Calculated properties

According to r2SCAN ΔSCF on r2SCAN+rVV10 geometries, a surface Zn atom (bonded to 4 O; 1.3 Å below the adsorbate-free surface's top heavy atom; one of 4 alike) beside reacted InMe3 (split into C2H6In (on O) and CH3 (on Zn)) on hydroxyl-terminated wurtzite ZnO(0001) with bridging OH at a surface density of 5.6 nm⁻² (adsorbed at an areal density of 0.92/nm²) (remark: its lab check passed, but had no case like this; the slab has an unscreened polarization field; other products may be lower) has a ΔBE_final(Zn 2p3/2) vs. substrate peak of 0.19 eV.

According to r2SCAN+rVV10, the reaction Si-C + H2O → Si-OH + H-C of one molecule with one Si-C bond in amorphous organosilicate dielectric (SiCOH) with a CH2 bridge fraction of 0.25 (model composition Si32C16O48H32) (once the molecule has reacted with one 1.87 Å bond taken as typical, where the attacked silicon was bonded to 2 O and 2 C and the departing carbon to 2 H and 2 Si, making angles of 108°, 108° and 120° with the bond) (remark: the glass is a bond-switching model) has a Bader effective charge of the Si being attacked of 3.14 e, a Bader effective charge of the departing C atom of -0.68 e, a Bader charge of the oxygen from the molecule of -1.42 e and a Bader charge of the transferred hydrogen of -0.05 e.

At the HISS level, a N vacancy defect (VN) in wurtzite aluminum nitride (space group P6_3mc) (overall spin moment 0 μB when the defect charge is +3, 1 μB when it is +2) (remark: such barriers missed their lab check, and real ones can be far lower) shows a classical barrier to hole trapping by the defect in charge state +2, from configuration-coordinate curves of 0.00 eV and a Marcus barrier for hole capture in charge state +2 of 0.00 eV.

According to scalar-relativistic LDA, a neutral Sb atom interacting with a neutral Ta atom in vacuum (lowest state identified, spin-unrestricted SCF) (remark: unlike r2SCAN's) has a Nα − Nβ at R = 1.1 Å of 0.00, a Nα − Nβ at R = 2 Å of 0.00, a Nα − Nβ at R = 2.2 Å of 0.00 and a Nα − Nβ at R = 2.4 Å of 0.00.

At the optB86b-vdW level, a 3-layer stack of WSi2N4 in AbBcBbA BcCaCcB AbBcBbA stacking (stacking sequence read from the bottom up, capital letters denote anions) (remark: not checked against measurements) shows an interlayer distance between the facing atomic planes of layers 1 and 2 from the bottom of 2.989 Å and an interlayer distance between the facing atomic planes of layers 2 and 3 from the bottom of 2.989 Å.

According to scalar-relativistic r2SCAN, a neutral Ag atom interacting with a neutral Pt atom in vacuum (most stable electronic state found, plus sign indicates excess positive charge on the Pt side) has a dipole moment at a separation of 0.4 Å of 0.44 D, a dipole moment at a separation of 0.45 Å of -0.01 D, a dipole moment at a separation of 0.5 Å of 0.50 D, a dipole moment at a separation of 0.6 Å of -1.24 D, a dipole moment at a separation of 0.7 Å of 0.00 D and a dipole moment at a separation of 0.8 Å of 0.32 D.

At the binary-encounter-Bethe (BEB) theory on Hartree-Fock orbitals with an ωB97M-V threshold level, gaseous SnCl(NH2)2 (name: diamidochlorotin) (remark: not checked against measurements) shows a k_ion (Maxwellian electrons, kBT = 2 eV) of 4e-16 m³/s, a k_ion (Maxwellian electrons, kBT = 3 eV) of 2.9e-15 m³/s, a k_ion (Maxwellian electrons, kBT = 5 eV) of 1.8e-14 m³/s and a k_ion (Maxwellian electrons, kBT = 10 eV) of 8.7e-14 m³/s.

According to HSE06-D3(BJ)//r2SCAN+rVV10 with a CCSD(T) cluster correction, the etch step ClF(g) → Cl (on the site's own Si) + F (on the site's own Si), with the surface's Si-Si (the named bond) and Si-F parted (the first reaction of ClF near the Si-Si back bond of (*Si)3SiF) on Si(111) covered by 1 ML F (one per top Si atom) (1.15 nm² supercell) (remark: not checked against measurements) has a binding energy of the reactant on the surface before reaction (negative if bound) of -0.08 eV and a product energy with respect to the separated reactants of -3.86 eV.

At the ωB97X-D3(BJ) level, the transition state for the gas-phase ligand-exchange reaction SiHCl3 + SiH2Cl2 → SiCl4 + SiH3Cl (reaction path with spin multiplicity 1) shows an interatomic distance R(Si-H) of the cleaving bond of 1.70 Å, a Mayer bond index of the breaking Si···H bond of 0.41, an interatomic distance R(Si-Cl) of the cleaving bond of 2.40 Å, a Mayer bond index of the breaking Si···Cl bond of 0.54, a Si-Cl distance (forming bond) of 2.15 Å and a Mayer bond order of the forming Si-Cl bond of 0.88.

According to RPBE, an adatom of silicon on the MnP-type IrSi(010) surface terminated by both Ir and Si atoms (bulk-truncated surface) (remark: the same calculation in r2SCAN missed its lab check on pure metals' adatoms; the perfect crystal would probably distort at 0 K; this ideal face wouldn't be stable in equilibrium; the crystal distorts easily, so it may depend on the cell; may not be converged with the cell's size) has a Q∥ (E_f + Em) for diffusion parallel to [100], stoichiometric crystal at 300 °C of 1.43 eV and an E_f + Em, diffusion ⊥ [100], stoichiometric, 300 °C of 1.69 eV.

At the r2SCAN level, an O atom (bonded to 1 In and 2 Zn; 3.38 Å from the defect) at interstitial H (charge -1; as a hydroxyl; nearest metals Zn at 2.5 Å, Zn at 2.5 Å, Zn at 2.5 Å, Ga at 3.2 Å and Ga at 3.2 Å) in amorphous In-Ga-Zn oxide (In:Ga:Zn = 1:2:1) (remark: such values missed their lab check; a learned potential made the glass; metals trap two of the electrons, and in HSE06 such forms are almost never as stable as charge +1; includes a lasting rearrangement of the glass) shows a ¹⁷O C_Q of 4.98 MHz and an asymmetry parameter of the nuclear quadrupole interaction of 0.21.

According to HSE06 (partly with r2SCAN force constants) + T-matrix and Boltzmann transport, Zn substituting for Al (ZnAl) in α-alumina (space group R-3c) (defect charge -1, concentration 1e20 cm⁻³, carrier-phonon scattering not included) (remark: the same calculation in r2SCAN missed its lab check on dopants that give free carriers; the defect's scattering is probably a little low) has a mean phonon relaxation rate due to defect scattering at 2 THz of 0.37 ns⁻¹, a mean phonon relaxation rate due to defect scattering at 3 THz of 3.2 ns⁻¹, a mean phonon relaxation rate due to defect scattering at 4 THz of 44 ns⁻¹, a mean phonon relaxation rate due to defect scattering at 6 THz of 150 ns⁻¹, a mean phonon relaxation rate due to defect scattering at 8 THz of 84 ns⁻¹ and a mean phonon relaxation rate due to defect scattering at 12 THz of 110 ns⁻¹.

At the vdW-DF2 level, AlEt3 adsorbed on bare W(110) (coverage 0.88 per nm², intact) (remark: the same calculation in r2SCAN+rVV10 missed its lab check; counts from the monomer, though the vapour can be largely dimers; at best metastable, as a reacted form is lower in r2SCAN+rVV10) shows a binding energy to the surface (negative if bound) of -1.08 eV.

At the ωB97M-V//ωB97X-D3(BJ) level, the SiHBr2 + Cl⁺ dissociation channel of isolated SiHClBr2⁺ (remark: not checked against measurements) shows a 0 K dissociation energy of 7.29 eV.

At the transition-state theory on optB88-vdW//r2SCAN+rVV10 level, the reaction [C5H13O2Si]* + Ru(chd)(CO)3 → [C5H13O2Si]Ru(chd)(CO)2* + CO (Ru(chd)(CO)3 = tricarbonyl(1,3-cyclohexadiene)ruthenium) at a full inhibitor layer of trimethoxy(propyl)silane (bound by Si(nPr)(OMe)3 + H* → SiC5H13O2* + CH4O; 2.8 per nm²), less one molecule per cell, on a-SiO2 with a surface OH coverage of 4.1 per nm² (surface cell area 1.45 nm², p = 10 Pa) (remark: not checked against measurements; an unconfirmed saddle; one patch of a glass that a learned potential made; the separated products may be too high; the slab has a lower form; with estimated vibrations) shows a log10 of the net turnover frequency in s⁻¹ at 150 °C, neglecting competing reactions of -13.0, a log10 of the net turnover frequency in s⁻¹ at 250 °C, neglecting competing reactions of -10.9 and a log10 of the net turnover frequency in s⁻¹ at 350 °C, neglecting competing reactions of -9.4.

At the ωB97X-D3(BJ) level, gaseous GaMeCl2 (name: dichloro(methyl)gallium) shows a charge on the Ga atom from Hirshfeld population analysis (HPA) of 0.53 e, a Hirshfeld charge of the methyl ligand of -0.08 e and a Hirshfeld charge per Cl atom of -0.22 e.